{"compound": "S6 Se2 Sn3 Ti1", "space_group": "C2", "method": "HSE03", "calculated band gap [eV]": 0.78}
{"compound": "C1 Mo1 N3 Zr3", "space_group": "P4/mmm", "method": "r2SCAN", "calculated band gap [eV]": 0.00}
{"compound": "trifluorobromomethane", "space_group": "Cmc21", "system": "using the CClF3 cell parameters", "method": "RS-DDH", "calculated band gap [eV]": 9.19}
{"compound": "Hf3TiN2", "space_group": "Amm2", "system": "-1% biaxial strain in the (001) plane", "method": "HSE06", "calculated band gap [eV]": 0.00}
{"compound": "Mo9 Ta2 Ti1", "space_group": "Immm", "method": "r2SCAN", "calculated band gap [eV]": 0.00}
{"compound": "Hf3 S4 Se4 Ti1", "space_group": "P-3m1", "method": "LDA", "calculated band gap [eV]": 0.00}
{"compound": "Cd1 O4 Sn1 Zn2", "space_group": "Imm2", "method": "HSE06", "calculated band gap [eV]": 1.54}
{"compound": "Al3 Ni2 Pt1", "space_group": "P4/mmm", "system": "using the MnNi2Al3 cell parameters", "method": "r2SCAN", "calculated band gap [eV]": 0.00}
{"compound": "Cl4 Fr1 K2 Rb1", "space_group": "P2/m", "method": "r2SCAN", "calculated band gap [eV]": 5.29}
{"compound": "N3 Nb1 V1 Zr1", "space_group": "Imm2", "method": "rSCAN", "calculated band gap [eV]": 0.00}
{"compound": "Cs3 Na1 Nb4 O12", "space_group": "Im-3m", "method": "DD-PBE0", "calculated band gap [eV]": 2.40}
{"compound": "Ag1 O1 Sc1 Se1", "space_group": "P4/nmm", "method": "DSH", "calculated band gap [eV]": 2.12}